DFT results

compound	case	theory	remark	reaction energy (from the separated reactants to the adsorbed products) [eV]	reaction energy (from the separated reactants to the separated products) [eV]	desorption energy of the gaseous product [eV]
HfO2 (amorphous, 6.7 surface F per nm²)	reaction F* + HfCl4 → Cl* + HfFCl3, supercell area of 1.19 nm²	HSE06-D3(BJ)//r2SCAN+rVV10	not checked against measurements; one patch of a glass that a learned potential made; the slab has a lower form	-1.92	0.02	1.94